Calculated properties

PdPt3S4 (space group #84), neutral missing S atom (V(S)), 32-atom cell, μ_i = μ_i(pure element); HSE06 (remark: doubtful: it includes the strain energy of another functional's geometry); defect formation energy: 3.96 eV
La2NiO6Zn (space group #12), neutral interstitial H (H(i)), 40-atom cell, μ_i = μ_i(pure element); MS1 (remark: doubtful: it includes the strain energy of another functional's geometry); defect formation energy: 0.45 eV
BaGaSnSb3 (space group P21/m), neutral Sb vacancy (next to 3 Sn), 24-atom cell, from the pure elements; HSE06 (remark: doubtful: it includes the strain energy of another functional's geometry); defect formation energy: 1.33 eV
La4Zn2In (space group R-3m), neutral In-on-La antisite (10-fold site), 28-atom cell, from the pure elements; HSE06 (remark: doubtful: it includes the strain energy of another functional's geometry); defect formation energy: -0.29 eV